Formula & Space group & System & measured & Functional & Electron effective mass m* [m_e] \\
\hline
MgKCsSe2 & P-4m2, tetragonal & at p = 4.5 GPa & - & GLLB-SC & 0.48 \\
Ga2B2N3As & Pmm2, orthorhombic & - & - & DFT-PBE & 0.54 \\
cubic PbCsBr3 & - & at p = 3 GPa & - & revPBE+SOC & 0.09 \\
SnGePbSiO8 & Imm2 & - & - & DFT-PBEsol & 0.17 \\
Nb2YLaO8 & P2, monoclinic & ε_biax = -0.75% in the (100) plane & - & DFT-r2SCAN & 1.84 \\
TaLa2SbO8 & Cm, monoclinic & ε_biax = +1% in the (010) plane & - & DFT-PBEsol & 1.43 \\
Na4TeO5 & P-1, triclinic & - & - & DFT-PBE & 0.43 \\
MoWSe2Te2 & P-6m2, hexagonal & ε_biax = +0.75% in the (0001) plane & - & DFT (LDA) & 0.65 \\
wurtzite CuCl & P63mc & +0.8% uniaxial strain along [1-100] & unstrained CuCl (cubic (Td), F-43m): electron mass 0.4 m_e (single crystal) & r2SCAN+D3(BJ) & 0.27 \\
NaLiTaNbO6 & R3 & - & - & optB86b-vdW & 1.09 \\
MgNaKF4 & I4mm, tetragonal & (001) biaxial strain, ε∥ = -3.6%, ε⊥ = 0 & - & PBE+rVV10L & 0.57 \\
Sn3GeSi2N8 & Pm, monoclinic & (100) biaxial strain, ε∥ = +1.5%, ε⊥ = 0 & - & DFT-PBEsol & 0.23 \\